GGA-PBE predicts that O6 Pb1 Sr1 Zr2 (space group Pmm2, No. 25) (cell parameters taken from SrPbTi2O6) has a mean nearest-neighbour distance of 2.079 Å and a Zr-site bond length averaged over the 5 nearest neighbours of 2.002 Å. GGA-PBE predicts that Mn1 Te2 Zr6 (space group P-62m, No. 189) (ε_biax = +3% in the (10-10) plane, all other strains zero) has a mean nearest-neighbour distance of 2.873 Å, a minimum first-shell coordination distance d_min of Zr of 2.659 Å and a d_max from Zr to its first coordination shell of 3.747 Å. GGA-PBEsol gives CoNiCuAl (space group P4mm) (on the lattice of PtNiCuAl) a mean nearest-neighbour distance of 2.503 Å and a Co-site bond length averaged over the 14 nearest neighbours of 2.685 Å. r²SCAN predicts that defect chalcopyrite zinc gallium sulfide ([100] axis strained by +1%, remaining dimensions unchanged) has a mean nearest-neighbour distance of 2.296 Å, a minimum first-shell coordination distance d_min of Ga of 2.286 Å and a d_max from Ga to its first coordination shell of 2.292 Å. GGA-PBE gives Hf1 O8 Zr3 (space group P-4m2, No. 115) ([001] axis strained by +3.6%, remaining dimensions unchanged) a mean nearest-neighbour distance of 2.065 Å, a minimum first-shell coordination distance d_min of O of 2.061 Å and a d_max from O to its first coordination shell of 2.067 Å. GGA-PBEsol gives Ge2 Hf1 Ti1 (space group Amm2, No. 38) (strained +1.5% in shear between [001] and [100]) a mean nearest-neighbour distance of 2.634 Å, a minimum first-shell coordination distance d_min of Ti of 2.601 Å and a d_max from Ti to its first coordination shell of 3.103 Å. PBE+D3(BJ) gives Mo1 Se8 W3 (space group P-6m2, No. 187) (ε_biax = -3% in the (0001) plane, all other strains zero) a mean nearest-neighbour distance of 2.516 Å, a minimum first-shell coordination distance d_min of Mo of 2.509 Å and a d_max from Mo to its first coordination shell of 2.509 Å. r²SCAN gives a sheet of GeSnS2Se2 a mean nearest-neighbour distance of 2.503 Å, a vertical distance between the top and bottom atoms of 3.107 Å, a lattice parameter a of 3.638 Å, a unit-cell edge length b of 6.300 Å and a Ge-site bond length averaged over the 6 nearest neighbours of 2.516 Å. GGA-PBEsol gives S1 Se2 Sn6 Te3 (space group C2/m, No. 12) (cell parameters taken from Pb6SSe2Te3) a mean nearest-neighbour distance of 3.053 Å and a Sn-site bond length averaged over the 6 nearest neighbours of 3.121 Å. GGA-PBE predicts that cubic CaZrO3 (space group Pm-3m) (on the lattice of SrZrO3) has a mean nearest-neighbour distance of 2.255 Å and a Ca-site bond length averaged over the 12 nearest neighbours of 2.945 Å. GGA-PBEsol gives magnesium germanium nitride (MgGeN2) (space group P3m1, No. 156) (ε_biax = +1% in the (0001) plane, all other strains zero) a mean nearest-neighbour distance of 1.885 Å and a d_max from N to its first coordination shell of 2.160 Å. GGA-PBE predicts that Al1 Ga1 Hf2 (space group Cmmm, No. 65) (ε_biax = +2% in the (010) plane, all other strains zero) has a mean nearest-neighbour distance of 2.990 Å, a minimum first-shell coordination distance d_min of Ga of 2.990 Å and a d_max from Ga to its first coordination shell of 3.074 Å. GGA-PBE gives ReAl6 (space group Cmcm) (+2.4% uniaxial strain along [100], other dimensions held) a mean nearest-neighbour distance of 2.595 Å, a minimum first-shell coordination distance d_min of Re of 2.541 Å and a d_max from Re to its first coordination shell of 2.724 Å. GGA-PBE predicts that Hf1 Pd2 (space group I4/mmm, No. 139) (ε_biax = +2.4% in the (001) plane, all other strains zero) has a mean nearest-neighbour distance of 2.830 Å, a minimum first-shell coordination distance d_min of Pd of 2.818 Å and a d_max from Pd to its first coordination shell of 2.976 Å. PBE+D3(BJ) predicts that Br1 Hg1 P1 Sr1 (space group Pmm2, No. 25) ([010] axis strained by +2%, remaining dimensions unchanged) has a mean nearest-neighbour distance of 2.775 Å, a minimum first-shell coordination distance d_min of Br of 3.122 Å and a d_max from Br to its first coordination shell of 3.168 Å. GGA-PBEsol predicts that an ultrathin sheet of Fe2 P1 Sb1 Se6 (+1.5% in-plane biaxial strain) has a mean nearest-neighbour distance of 2.334 Å, a vertical distance between the top and bottom atoms of 3.276 Å, a minimum first-shell coordination distance d_min of Sb of 2.584 Å and a d_max from Sb to its first coordination shell of 2.743 Å. GGA-PBE predicts that an ultrathin sheet of molybdenum(IV) selenide (MoSe2) (cell parameters taken from MoS2) has a mean nearest-neighbour distance of 2.517 Å, a vertical distance between the top and bottom atoms of 3.438 Å and a Se-site bond length averaged over the 3 nearest neighbours of 2.517 Å. GGA-PBE predicts that L21 NbFe2Al (ε_biax = +1.5% in the (001) plane, all other strains zero) has a mean nearest-neighbour distance of 2.584 Å, a minimum first-shell coordination distance d_min of Al of 2.584 Å and a d_max from Al to its first coordination shell of 2.584 Å. GGA-PBE gives Co2 Fe2 Ni3 Pt1 (space group P4mm, No. 99) ([001] axis strained by -3%, remaining dimensions unchanged) a mean nearest-neighbour distance of 2.473 Å, a minimum first-shell coordination distance d_min of Fe of 2.441 Å and a d_max from Fe to its first coordination shell of 2.601 Å. GGA-PBEsol gives an ultrathin sheet of Hf1 S1 Se1 (-0.5% in-plane biaxial strain) a mean nearest-neighbour distance of 2.564 Å, a vertical distance between the top and bottom atoms of 3.027 Å, a minimum first-shell coordination distance d_min of S of 2.520 Å and a d_max from S to its first coordination shell of 2.520 Å. GGA-PBEsol predicts that perovskite KMgF3 (space group Pm-3m) (+3% biaxial strain in the (001) plane, other dimensions held) has a mean nearest-neighbour distance of 2.190 Å, a minimum first-shell coordination distance d_min of Mg of 1.993 Å and a d_max from Mg to its first coordination shell of 2.053 Å. GGA-PBEsol gives LuRhCo (space group Imma) (+3% biaxial strain in the (001) plane, other dimensions held) a mean nearest-neighbour distance of 2.669 Å, a minimum first-shell coordination distance d_min of Rh of 2.570 Å and a d_max from Rh to its first coordination shell of 3.040 Å. GGA-PBEsol gives Ag5 Ti3 (space group P4/mmm, No. 123) (cell parameters taken from Ti3Pd5) a mean nearest-neighbour distance of 2.699 Å and a first-shell ⟨d⟩ at the Ag site of 2.801 Å. GGA-PBEsol predicts that Br2 Cl3 Rb5 (space group Immm, No. 71) (ε_biax = +1% in the (001) plane, all other strains zero) has a mean nearest-neighbour distance of 3.306 Å, a minimum first-shell coordination distance d_min of Rb of 3.277 Å and a d_max from Rb to its first coordination shell of 3.435 Å. GGA-PBE predicts that Cd1 Hg3 S1 Te3 (space group Pmm2, No. 25) ([100] axis strained by +2.25%, remaining dimensions unchanged) has a mean nearest-neighbour distance of 2.758 Å, a minimum first-shell coordination distance d_min of Te of 2.857 Å and a d_max from Te to its first coordination shell of 2.915 Å. rev-vdW-DF2 gives GeS (space group Pnma) (on the lattice of SnS) a mean nearest-neighbour distance of 2.419 Å and a Ge-site bond length averaged over the 3 nearest neighbours of 2.519 Å. GGA-PBE predicts that Zr3WRu2Si3 (space group Amm2) (+3% biaxial strain in the (001) plane, other dimensions held) has a mean nearest-neighbour distance of 2.640 Å, a minimum first-shell coordination distance d_min of Ru of 2.497 Å and a d_max from Ru to its first coordination shell of 3.105 Å. r²SCAN gives Th3Tl5 (space group Cmcm) (+1% biaxial strain in the (001) plane, other dimensions held) a mean nearest-neighbour distance of 3.183 Å, a minimum first-shell coordination distance d_min of Th of 3.159 Å and a d_max from Th to its first coordination shell of 3.656 Å. GGA-PBEsol gives N4 Nb1 Ta2 Ti1 (space group P3m1, No. 156) (ε_biax = +1% in the (0001) plane, all other strains zero) a mean nearest-neighbour distance of 2.179 Å, a minimum first-shell coordination distance d_min of Ti of 2.149 Å and a d_max from Ti to its first coordination shell of 2.171 Å. GGA-PBEsol predicts that nickel sulphide (NiS) (space group R3m, No. 160) (cell parameters taken from NiSe) has a mean nearest-neighbour distance of 2.287 Å and a S-site bond length averaged over the 5 nearest neighbours of 2.375 Å. GGA-PBEsol gives C1 Ge2 Pb1 Si2 (space group P3m1, No. 156) (cell parameters taken from SnSi2CGe2) a mean nearest-neighbour distance of 2.209 Å and a Pb-site bond length averaged over the 4 nearest neighbours of 2.613 Å. GGA-PBEsol predicts that Nb1 O8 Ta1 Y2 (space group C2, No. 5) (ε_biax = -2.25% in the (100) plane, all other strains zero) has a mean nearest-neighbour distance of 1.949 Å, a minimum first-shell coordination distance d_min of O of 1.843 Å and a d_max from O to its first coordination shell of 1.936 Å.